Calculated properties

Ga_Ni (site 2 of 5) in Ni9PtCo2Fe4 (space group Pmmm) (11.1% Ga) was studied in r²SCAN+rVV10, where its N(E) within ~0.4 eV of EF equals 0.581 states/eV per atom, its spin polarization near the Fermi level equals -51.51 %, its total spin moment ms of the cell equals 21.54 μB and its maximum local spin moment equals 3.225 μB.

Within rSCAN, Vac_Ru^0 in Al3CoRu2 (space group P4/mmm) (24-atom cell) is found to have a N(E) within ~0.4 eV of EF of 0.577 states/eV per atom.

Pb substituting for Ga in Zr4GaAl (space group P4/mcc) (1 in 4) was studied in r2SCAN, where its N(E) within ~0.4 eV of EF equals 0.959 states/eV per atom.

Sn_Mg (12-fold site) in Al2Mg6Ba (space group P4/mmm) (1 in 48) was studied in BLYP, where its N(E) within ~0.4 eV of EF equals 0.434 states/eV per atom.

La_Sr in Al6Au3Sr2 (space group P31m) (1 in 6) was studied in r²SCAN-L, where its N(E) within ~0.4 eV of EF equals 0.420 states/eV per atom.

Within r2SCAN, Sn2WTa3Hf2 (space group Pm) is found to have a N(E) within ~0.4 eV of EF of 0.630 states/eV per atom.

Within PBEsol, Vac_Sr^0 in Y3MgSr3S8 (space group R-3m) (30-atom cell) is found to have a N(E) within ~0.4 eV of EF of 0.002 states/eV per atom.

Vac_Pd^0 (site 2 of 5) in AlPd12Mg3 (space group P4/mmm) (32-atom cell) was studied in r2SCAN, where its N(E) within ~0.4 eV of EF equals 0.748 states/eV per atom.

Cd_Zn (4-fold site) in Zn4Ba3Si4 (space group C2/m) (1 in 12) was studied in PBEsol, where its N(E) within ~0.4 eV of EF equals 0.355 states/eV per atom.

Sb substituting for Hf in HfNi2Si2 (space group I4/mmm) (1 in 5) was studied in HSE06, where its N(E) within ~0.4 eV of EF equals 0.313 states/eV per atom.

Vac_Nb^0 (next to 4 S and 2 Se) in MoNbS2Se2 (space group Imm2) (24-atom cell) was studied in r2SCAN, where its N(E) within ~0.4 eV of EF equals 0.270 states/eV per atom.

Ni7Pt2FeMn2 (space group Cmmm) was studied in HSE06, where its N(E) within ~0.4 eV of EF equals 0.256 states/eV per atom, its spin polarization near the Fermi level equals -11.77 % and its maximum local spin moment equals 4.032 μB.